Simulation summary

Crystal	Space group	System	Method	Remark	Result
HfZrO4	Pc	W on Hf's site next to interstitial O, polar orthorhombic phase, Hf and Zr in alternate (001) planes, charge +1, spin 1/2, about C1 symmetry, nucleus: Zr with 8 O at 2.13 to 2.46 Å, 4.4 Å from the atom with the most spin	DFT-HSE06	not checked against measurements; this charge is never the stable one	quadrupole coupling eQVzz/h of ⁹¹Zr 15.3 MHz; field-gradient asymmetry η 0.45
zinc-blende Si₀.₅Ge₀.₅	-	Vac_Si–Sn_Ge, an ordered alloy, charge -1, spin 1/2, about Cs symmetry, nucleus: Si with 4 Ge at 2.39 to 2.40 Å, 7.14 Å from the atom with the most spin, mean of 2 alike	DFT-HSE06	sensitive to the k-mesh; the isotropic part lacks core polarization	principal ²⁹Si hyperfine value (smallest in size) -3.10 MHz; principal ²⁹Si hyperfine value (middle in size) -3.28 MHz; principal ²⁹Si hyperfine value (largest in size) -8.43 MHz
Si-rich a-SiN:H (13% H) containing one added Rh atom	-	q = 0, mean over supercells	DD-PBE0 on r2SCAN geometries	not checked against measurements; the glass is a bond-switching model	barrier to migrate 10 Å from its lowest site 2.61 eV
α-quartz silicon(IV) oxide	P3₂21, No. 154	S_O–Ga_Si, charge 0, spin 1/2, about C1 symmetry, nucleus: Si with 3 O at 1.59 to 1.60 Å and 1 S at 2.12 Å, 2.12 Å from the atom with the most spin	PBEsol on HSE06 geometries	the isotropic part lacks core polarization	isotropic ²⁹Si hyperfine coupling a 22.1 MHz; axial ²⁹Si hyperfine coupling b (A∥ = a + 2b) 0.44 MHz
TiO₂(001) (anatase, hydroxylated, terminal OH at 4.7 nm⁻²)	-	surface O atom (bonded to 2 H and Ti; donating 2 H bonds to Cl; 0.4 Å above the adsorbate-free surface's top heavy atom) beside intact adsorbed TiCl4, surface coverage 0.78 nm⁻²	r2SCAN on r2SCAN+rVV10 geometries	the real surface's full reconstruction is left out; a bond of the surface opens	Bader charge of O (ground state) -1.26 e; Bader charge of O (with the core hole, counting its charge) -1.12 e
solid Fe(C8H7)(C5H5) (C8H7 has SMILES CC#Cc1ccc[cH-]1)	-	molecular crystal, space group P-1, 4 formula units per primitive cell	PBE0-D4//rev-vdW-DF2	the same calculation in rev-vdW-DF2 missed its lab check on differences between like compounds; melting and decomposition are ignored; this method overstates metal-organics' vapor pressures, on average over tenfold	log10 of the vapor pressure in Pa (25 °C) 1.0; log10 of the vapor pressure in Pa (75 °C) 3.1; log10 of the vapor pressure in Pa (125 °C) 4.7; sublimation temperature at a vapor pressure of 1 Torr 323 K
glassy Nb₂O₅	-	reaction Nb-O + H2 → Nb-H + H-O of one molecule with one Nb-O bond, a single typical 1.86 Å bond between the attacked Nb (bound to 6 O) and the leaving O (bound to 2 Nb, bond angle 145°)	rev-vdW-DF2 on r2SCAN+rVV10 geometries	the same calculation in r2SCAN+rVV10 missed its lab check on reaction energies; a learned potential made the glass; other bonds change too; the search is unsure in glasses with a metal; reducing the cations instead may be far more favourable; the attacked bond doesn't fully break	reaction energy (from the free gas and the empty glass, negative if favourable) 0.91 eV
interstitial Pt atom in organosilicate glass (SiCOH) with 25% CH₂ bridges	-	charge 0 e, most stable site in each amorphous cell, cell-averaged	DD-PBE0 on r2SCAN geometries	not checked against measurements; the glass is a bond-switching model	solution energy (against a free Pt atom) -2.34 eV
rutile tin(IV) oxide	P4₂/mnm, No. 136	Hg_Sn, spin-polarized, total moment 1 μB at charge state -1 and 0 μB at charge state -2	DFT-r2SCAN	such values missed their lab check	relaxation energy (charge -1, from the geometry of charge -2) 0.65 eV; Huang Rhys factor (charge -1, from the geometry of charge -2) 13; effective phonon energy (charge -1, along the -1/-2 configuration coordinate) 40 meV; relaxation energy (charge -2, from the geometry of charge -1) 0.71 eV; Huang Rhys factor (charge -2, from the geometry of charge -1) 14; effective phonon energy (charge -2, along the -1/-2 configuration coordinate) 42 meV
the aqueous cleavage of the Ti-O bond of Ti(OH)3-OTi(OH)3 (a cluster model of TiO2) by water	-	no further explicit waters, etchant at 1 mol/L, hydrolysis	LC-ωPBE-D3(BJ)/SMD//B3LYP-D4	this method missed its lab check; includes the metal's uptake of water; the metal may hold too few waters; forms with a further bridge, which can be much lower, were left out	Gibbs energy of the reactant complex relative to the separated reactants (25 °C) 4.1 kJ/mol; Gibbs energy of the transition state relative to the separated reactants (Ti-O breaks, 25 °C) 48.7 kJ/mol; Gibbs energy of the product complex relative to the separated reactants (25 °C) 34.5 kJ/mol
In-Ga-Zn oxide (amorphous, 2:1:2 metal atomic ratio)	-	O atom (bonded to 3 In and 1 Zn; 3.12 Å from the defect) at two interstitial H from a split H2 (charge 0; as one H on metal and a hydroxyl; the metals nearest to either H are In at 1.9 Å, Zn at 2.4 Å, Zn at 2.4 Å, Zn at 2.5 Å and Zn at 2.5 Å)	HSE06 on r2SCAN geometries	such values missed their lab check; a learned potential made the glass	quadrupole coupling C_Q of ¹⁷O 2.74 MHz
Mo₂C (molybdenum hemicarbide)	Pbcn, No. 60	B bound to the Mo vacancy, B adjacent to 1 C and 4 Mo	DFT-r2SCAN	-	Bader charge of B -0.19 e; Bader volume of B 8.6 Å³
ZnInGaO₄ (IGZO)	R3m, No. 160	Co_Zn, neutral defect with 3 unpaired electrons, host modeled as ordered	DFT-HSE06	-	on-site force constant of Co (softest direction) 10.8 eV/Å²; on-site force constant of Co (intermediate direction) 12.5 eV/Å²; on-site force constant of Co (stiffest direction) 12.5 eV/Å²
In-Ga-Zn oxide (amorphous, 2:1:3 metal atomic ratio)	-	O atom (bonded to 2 In and 1 Zn at 1.89 to 2.10 Å), melt-quench model no. 7, without defects	LAK on r2SCAN geometries	such values missed their lab check; a learned potential made the glass	quadrupole coupling C_Q of ¹⁷O 4.04 MHz
monoclinic hafnium dioxide	P2₁/c, No. 14	La_Hf–C_O, charge 0, spin 1/2, on the O site with 4 Hf at a mean 2.20 Å, about C1 symmetry, nucleus: O with 4 Hf at 2.12 to 2.35 Å, 2.6 Å from the atom with the most spin	DFT-HSE06	-	principal ¹⁷O hyperfine value (smallest in size) -8.17 MHz; principal ¹⁷O hyperfine value (middle in size) -8.32 MHz; principal ¹⁷O hyperfine value (largest in size) -21.7 MHz; core-polarization part of the isotropic ¹⁷O hyperfine coupling 3.34 MHz
indium zinc oxide (amorphous, 1 In per 2 Zn)	-	Zn atom (bonded to 4 O at 1.95 to 2.09 Å), melt-quench model no. 3, without defects	LAK on r2SCAN geometries	such values missed their lab check; a learned potential made the glass	quadrupole coupling C_Q of ⁶⁷Zn 22.6 MHz
fluorinated monoclinic ZrO2(-111), with 18.0 F per nm²	-	ligand transfer F* + Si(CH3)3(NMe2) → NMe2* + SiF(CH3)3, which hands NMe2 to a top Zr atom (originally bonded to 5 F and 3 O), 1.33 nm² cell	RPBE//r2SCAN+rVV10	not checked against measurements; the starting site has a lower form; the surface is metastable, as it has a lower form	adsorption energy before reaction (negative if bound) 0.49 eV; reaction energy (from the separated reactants to the separated products) 0.08 eV; reaction energy (from the separated reactants to the adsorbed products, before desorption) 0.31 eV; desorption energy of the gaseous product -0.23 eV; reaction energy (from the separated reactants to the separated products, in the surface's lowest form found) 0.05 eV
a single W adatom on Mo(110) under 3% of biaxial compression	-	-	r2SCAN+rVV10	not checked against measurements	hopping diffusion barrier in the easiest direction 0.703 eV
reaction Ir(hfac)(CO)2(g) → 5/6 IrF6(s) + 1/6 Ir(s) + 5 C(s) + 2 CO2(g) + HF(g)	-	hfac: hexafluoroacetylacetonate	optB88-vdW//rev-vdW-DF2	this method missed its lab check, putting depositions too far uphill	electronic reaction energy -0.90 eV; reaction free energy with each gas at 1 bar (200 °C) -2.10 eV; reaction free energy with each gas at 1 bar (300 °C) -2.33 eV; reaction free energy with each gas at 1 bar (400 °C) -2.56 eV
Si(100)-(2×1) with every dimer capped by one OH and one H, the OH groups aligned on one side of the row	-	N atom (in a molecule with no bond to the surface; bonded to 3 C; one of 2 alike) of intact adsorbed 1,3-dimethylimidazol-2-ylidene, surface coverage 0.85 nm⁻²	r2SCAN on r2SCAN+rVV10 geometries	the surface is metastable, as it has a lower form; at best metastable, as a reacted form is lower; less sure, as electrons probably drifted into a level that the hole pulls down	Bader charge of N (with the core hole, counting its charge) -1.22 e; adsorbate's gain of Bader electrons with the core hole (which overstates the charge transfer) 0.16
wurtzite GaN	P63mc	Sc on Ga's site next to Sc on Ga's site, charge 0, atom: N with 4 Ga at 1.96 to 1.98 Å, 3.1 Å from the defect	DFT-r2SCAN	-	Bader charge of N (ground state) -1.63 e; change in the Bader charge of N (from the perfect crystal) -0.02 e
In-Ga-Zn oxide (amorphous, 4:1:1 metal atomic ratio)	-	Ga atom (neighbours O at 1.80, 1.83, 1.84 and 1.96 Å; nearest metal In at 3.06 Å; 2.61 Å from the defect) at an O vacancy (charge +2; the missing O was bonded to 2 In and 1 Ga; nearest metals In at 2.5 Å, Ga at 2.6 Å, In at 2.6 Å, In at 3.2 Å and In at 3.5 Å)	HSE06 on r2SCAN geometries	such values missed their lab check; a learned potential made the glass	quadrupole coupling C_Q of ⁷¹Ga 25.1 MHz; field-gradient asymmetry η 0.55
gaseous RhBr(CO)	-	name: bromo(carbonyl)rhodium	G0W0@ωB97X-D3(BJ)//ωB97X-D3(BJ)	not checked against measurements	binding energy of occupied level 1 (counted from the highest, with levels of like energy grouped) 9.3 eV; binding energy of occupied level 2 (counted from the highest, with levels of like energy grouped) 9.4 eV; binding energy of occupied level 3 (counted from the highest, with levels of like energy grouped) 10.1 eV; binding energy of occupied level 4 (counted from the highest, with levels of like energy grouped) 10.6 eV; binding energy of occupied level 5 (counted from the highest, with levels of like energy grouped) 10.9 eV; binding energy of occupied level 6 (counted from the highest, with levels of like energy grouped) 11.3 eV
In4AsP3	P-43m	interstitial Pd, an ordered alloy	r2SCAN+rVV10	-	Bader charge of the Pd atom (defect charge +1) -0.17 e; Bader charge of the Pd atom (defect charge 0) -0.25 e
protolysis of Ir(acac)(cod) by HCOOH in the gas phase, giving Ir(HCOO)(cod) and Hacac	-	Hacac: acetylacetone (enol), acac: acetylacetonate, cod: 1,5-cyclooctadiene	transition-state theory with Eckart tunneling on r2SCAN-D4//ωB97X-D3(BJ)	the same calculation in ωB97M-V missed its lab check on rates	log10 of the rate constant in cm³ molecule⁻¹ s⁻¹ (100 °C, high-pressure limit) -15.4; log10 of the rate constant in cm³ molecule⁻¹ s⁻¹ (200 °C, high-pressure limit) -14.2; log10 of the rate constant in cm³ molecule⁻¹ s⁻¹ (300 °C, high-pressure limit) -14.0; log10 of the rate constant in cm³ molecule⁻¹ s⁻¹ (400 °C, high-pressure limit) -14.1
bixbyite indium sesquioxide	Ia3̄, No. 206	Ag_In, charge +1, spin 1/2, on the In site with 6 O at a mean 2.18 Å, about Ci symmetry, nucleus: Ag with 6 O at 2.04 to 2.24 Å, part of the defect and with the most spin	DFT-HSE06	transition-metal guests' couplings missed their lab check; the orbital term is left out, and may be large	axial ¹⁰⁷Ag hyperfine coupling b (A∥ = a + 2b) -20.6 MHz
Ti(OH)₃–OTi(OH)₃ + H₃O⁺(aq) (Ti–O acid hydrolysis, TiO₂ cluster model)	-	4 additional explicit water molecules, 1 M etchant, hydrolysis	LC-ωPBE-D3(BJ)/SMD//B3LYP-D4	this method missed its lab check; the change with temperature is unreliable; the metal has fewer neighbors than in many solids, so may react far more easily than its film; the metal may hold too few waters; ωB97M-V's barriers on metals are below measured ones; forms with a further bridge, which can be much lower, were left out	log10 of the Eyring rate per bond in s⁻¹ (80 °C, 1 mol/L of etchant) 6.0; log10 of the Eyring rate per bond in s⁻¹ (160 °C, 1 mol/L of etchant) 6.7
amorphous In-Ga-Zn oxide (In:Ga:Zn = 1:3:6)	-	Zn atom (bonded to 4 O; 2.03 Å from the defect) at an O vacancy (charge +2; the missing O was bonded to 1 Ga and 3 Zn; nearest metals Zn at 2.0 Å, Zn at 2.5 Å, Zn at 2.8 Å, Zn at 2.8 Å and Ga at 3.0 Å)	DFT-r2SCAN	not checked against measurements; a learned potential made the glass; includes a lasting rearrangement of the glass; without the cell's charged background, about 0.2 eV higher per unit of positive charge; with the core hole its sign may differ	initial-state Zn 1s binding-energy shift (relative to its element's mean in the defect-free film) 0.67 eV; initial-state Zn 1s binding-energy shift (relative to the same atom without the defect) 0.57 eV
AlN(101̄0) (clean surface)	-	surface N atom (bonded to Al, and to C of the adsorbate; 1.9 Å above the adsorbate-free surface's top heavy atom) beside reacted W(CO)6 (split into C6O5W (on Al and N) and O (on Al)), surface coverage 1.08 nm⁻²	r2SCAN+rVV10	other products may be lower	bond length N-Al 1.88 Å; bond length N-C (to the adsorbate) 1.18 Å
Ge (germanium)	Fd3̄m, No. 227	ordered substitutional alloy with O occupying 1/16 of the Ge sites, [111] tensile test of neutral orthorhombic Imm2 Ge₁₅O, all but the axial stress relaxed	DFT-r2SCAN	the cell distorts with no load, and only one orientation of that was followed	transverse strain (along [01-1], at 1% tensile strain) -0.1 %; transverse strain (along [01-1], at 2.5% tensile strain) -0.3 %; transverse strain (along [01-1], at 5% tensile strain) -0.6 %; transverse strain (along [01-1], at 7.5% tensile strain) -0.8 %; transverse strain (along [01-1], at 10% tensile strain) -0.9 %; transverse strain (along [01-1], at 12.5% tensile strain) -1.2 %
oxygen vacancy with 2 incorporated fluorine atoms near the interface of amorphous Al₂O₃ on amorphous InGaZnO₄	-	2.4 Å into the a-InGaZnO₄ from interface 1	DFT-r2SCAN	one site in one model; a nearby site is lower; a lower state of another sort isn't counted; a lower structure may be missing; not checked against measurements	binding energy (positive if bound) relative to 2 separate atoms of interstitial F 6.3 Å into the amorphous InGaZnO4 (Fermi level at the VBM of amorphous InGaZnO4) 2.46 eV
Cu (copper)	Fm3̄m, No. 225	unsupported (111) film with a thickness of 1.24 nm, made, thickness: 6 atomic layers, top-side adsorbate: ordered Cl at 9 atoms/nm², temperature: 300 K, transport direction: [101̄]	DFT-r2SCAN	not checked against measurements; the adsorbed atoms are so close that they probably repel and overlap	ballistic conductance per width (Fermi level shifted by -0.2 eV) 15.7 G₀/nm; ballistic conductance per width (Fermi level shifted by -0.1 eV) 16.4 G₀/nm; ballistic conductance per width (Fermi level shifted by +0.1 eV) 15.8 G₀/nm; ballistic conductance per width (Fermi level shifted by +0.2 eV) 15.1 G₀/nm